RuZrAs [P$\bar{6}$2m]; r2SCAN; heat of formation -0.94 eV atom⁻¹
Y$_2$Ca$_6$O$_9$ [P$\bar{3}$1m]; r2SCAN; heat of formation -3.35 eV atom⁻¹
NpPaLu$_2$O$_8$ [I$\bar{4}$m2]; HSE06; heat of formation -3.63 eV atom⁻¹
Mo$_7$VGe$_6$Si$_{10}$ [Pmma]; r2SCAN; heat of formation -0.32 eV atom⁻¹
lithium molybdate [I$\bar{4}$2d]; r²SCAN+U; heat of formation -2.23 eV atom⁻¹; vs expt.: Li2MoO4 (R-3): formation enthalpy -363.36 kcal/mol (298 K)
TlSe-type thallium indium disulfide; r²SCAN+rVV10; heat of formation -0.68 eV atom⁻¹
ordered ZrSe$_{1.5}$S$_{1.5}$ [P2$_1$/m]; r2SCAN; heat of formation -1.32 eV atom⁻¹
AuLi$_4$ [I4/m]; r²SCAN+rVV10; heat of formation -0.28 eV atom⁻¹
AlMoB$_4$ [P6/mmm]; r2SCAN; heat of formation -0.17 eV atom⁻¹
Li2CdTiO4 [I-42m]; r2SCAN; heat of formation -2.42 eV atom⁻¹
BeZnS$_2$ [P4$_1$2$_1$2]; HSE06; heat of formation -1.02 eV atom⁻¹
GaAsSe [P3m1]; r2SCAN; heat of formation -0.45 eV atom⁻¹
ZnHgSeS [R3m]; r²SCAN+rVV10; heat of formation -0.53 eV atom⁻¹
Zn$_2$Co$_6$CN [P4/mmm]; r2SCAN; heat of formation 0.03 eV atom⁻¹
NbNaSeS [P$\bar{6}$m2]; HSE06; heat of formation -1.26 eV atom⁻¹
ordered Ga$_{0.5}$Al$_{1.5}$O$_3$ [Ia$\bar{3}$]; r2SCAN; heat of formation -2.95 eV atom⁻¹